formula & space group & system & experimental value & method & result \\
\hline
rhombohedral iron(III) fluoride & R$\bar{3}$c & transition: Néel & Curie-Weiss temperature -600 K (rhombohedral, approximate) & r2SCAN+U fit to orders & Néel temperature in the mean-field approximation from a fit to the energies of magnetic configurations 531 K; paramagnetic Curie temperature θ$_p$ by total-energy mapping of magnetic orders -566 K; magnon bandwidth from energy mapping 55 meV; magnon velocity from energy mapping 18.3 km/s \\
F4 N2 Ra1 V1 & I$\bar{4}$m2 & transition: Néel & - & r2SCAN+U fit to orders, mean field & Néel temperature in the mean-field approximation from a fit to the energies of magnetic configurations 306 K \\
ordered W$_{0.5}$Mo$_{0.5}$F$_3$ & P4/mmm & transition: Néel & - & r2SCAN+U fit to orders, mean field & Néel temperature in the mean-field approximation from a fit to the energies of magnetic configurations 409 K \\
F6 Ni2 Sr1 & I$\bar{4}$2m & transition: Néel & - & r2SCAN+U fit to orders, mean field & Néel temperature in the mean-field approximation from a fit to the energies of magnetic configurations 236 K \\
Ba2 Ni1 O3 & Cmcm & transition: Néel & - & r2SCAN+U fit to orders, mean field & Néel temperature in the mean-field approximation from a fit to the energies of magnetic configurations 530 K \\
lithium iron(III) oxide (LiFeO$_2$) & Pna2$_1$ & transition: Néel & - & r2SCAN+U fit to orders, mean field & Néel temperature in the mean-field approximation from a fit to the energies of magnetic configurations 1031 K \\
Ca1 H1 O2 V1 & P4/mmm & - & - & r2SCAN fit to orders, mean field & Néel temperature in the mean-field approximation from a fit to the energies of magnetic configurations 668 K \\
vanadium tetrafluoride (VF$_4$) & P2$_1$/c & - & - & r2SCAN+U+rVV10 fit to orders, mean field & Néel temperature in the mean-field approximation from a fit to the energies of magnetic configurations 24 K \\
alpha-Fe2O3 & R-3c & transition: Néel & Curie-Weiss temperature -2940 K (hematite) & r2SCAN+U+rVV10 fit to orders & Néel temperature in the mean-field approximation from a fit to the energies of magnetic configurations 1043 K; paramagnetic Curie temperature θ$_p$ by total-energy mapping of magnetic orders -1070 K; magnon bandwidth from energy mapping 112 meV; magnon velocity from energy mapping 33.9 km/s \\
KTlNi2Cl6 & Fm-3m & transition: Néel & - & r2SCAN+rVV10 fit to orders, mean field & Néel temperature in the mean-field approximation from a fit to the energies of magnetic configurations 848 K \\
Cl6 Co1 Mn1 Tl2 & P4/mmm & - & - & r2SCAN+U+rVV10 fit to orders, mean field & Néel temperature in the mean-field approximation from a fit to the energies of magnetic configurations 259 K \\
Mn3 O8 Ti3 & P2$_1$/c & transition: Néel & - & r2SCAN+U fit to orders & Néel temperature in the mean-field approximation from a fit to the energies of magnetic configurations 148 K; paramagnetic Curie temperature θ$_p$ by total-energy mapping of magnetic orders -183 K; magnon bandwidth from energy mapping 81 meV; magnon velocity from energy mapping 4.4 km/s \\